Simulation summary

## amorphous HfO2 on an amorphous In3GaZn2O8 substrate, model's only In atom bonded to seven O in the amorphous In3GaZn2O8 in a stack
PBEsol on HSE06 geometries results
remark: atoms' shifts narrowly missed their lab check; one small model of the interface
In 3d binding energy shift in the initial-state approximation, relative to the average binding energy in the interior of the amorphous In3GaZn2O8: -0.35 eV